orthorhombic NaMgVO4 (space group Pnma, orthorhombic) / r²SCAN / calculated smallest valence-to-conduction band separation at the same k-point: 3.96 eV